First-principles data

| compound | case | theory | remark | quadrupole coupling C_Q of ¹⁷O [MHz] |
|---|---|---|---|---|
| low-density a-InGaZnO₄ model with ρ = 4.75 g·cm⁻³ | O atom (bonded to 1 Ga and 2 Zn at 1.81 to 1.92 Å) (the lower in coupling of 2 such), melt-quench model no. 4, without defects | HSE06 on r²SCAN geometries | such values missed their lab check; a learned potential made the glass | 4.04 |